Simulation summary

With LDA, we obtain for MgMnCo2 (P4/mmm) (-2.25% biaxial strain in the (001) plane) a mean density of states in a window of roughly ±0.2 eV centred on E_F of 0.900 states/eV per atom, a mean carrier speed at the Fermi energy of 1.860 10⁵ m/s, a spin polarisation near the Fermi level of 58.77 % and a max. atomic spin moment m_s of 1.864 μB.